Formula, Space group, System, Method, Remark, Surface energy per unit area [J/m^2]
VPd, Pnma, "(100) surface, 4.6 Å film", HSE06 hybrid DFT, doubtful: it includes the strain energy of another functional's geometry, 1.38
V2MoAu, P4/mmm, "(110) surface, 11.0 Å film", vdW-DF3-opt1, doubtful: it includes the strain energy of another functional's geometry, 2.28